DFT results

| formula | symmetry | method | result |
|---|---|---|---|
| Hf3NiAl2C | Fd-3m | DFT-r2SCAN | absorption of a small sphere in water (400 to 700 nm) 16 μm²/μm³; absorption of a small sphere in water (700 to 1350 nm) 4.1 μm²/μm³ |
| Pt₂Au | P3̄m1 | DFT-r2SCAN | resistivity times mean free path along worst axis 8.09 ×10⁻¹⁶ Ω m² |
| TlH2I | Pmmn | r2SCAN+rVV10 | electron mass within layers 0.30 m_e; electron density of states mass 1.3 m_e; effective density of conduction states at 300 K 3.5e+19 per cm³; distance to the next conduction band 0.00 eV; hole mass 0.58 m_e; hole mass within layers 0.39 m_e |
| Mg₂CoF₆ | R3 | r2SCAN+U | mean Bader basin volume (Mg) 4.5 Å³; mean Bader basin volume (Co) 9.3 Å³; mean Bader basin volume (F) 14.8 Å³ |
| Ba₄PdIn | C2/c | DFT-r2SCAN | mean Bader basin volume (Ba) 39.5 Å³; mean Bader basin volume (Pd) 38.2 Å³; mean Bader basin volume (In) 65.5 Å³ |
| KAg₃F₆ | Cmmm | DFT-r2SCAN | volume 16.6 Å³/atom |
| RbMnTe₂ | I4̄m2 | r2SCAN + SOC | magnetic anisotropy constant -1.08 MJ/m³; magnetic anisotropy energy -0.93 meV per magnetic atom; spin magnetisation 0.34 T |
| Ca₅MnS₆ | C2/m | DFT-HSE06 | computed band gap 3.33 eV |
| NaBa₂Cu₃O₆ | Fmmm | DFT-r2SCAN | mean electron mass 1.60 m_e |
| RbCu₂CrS₄ | Ama2 | DFT-HSE06 | computed band gap 0.00 eV |
| Gd₃BiSn₄O₁₄ | R3̄m | DFT-r2SCAN | mean electron mass 0.56 m_e |
| YNiGa₂Al₂ | Cmcm | DFT-r2SCAN | permittivity at 633 nm (ε1) -1.4; permittivity at 633 nm (ε2) 24 |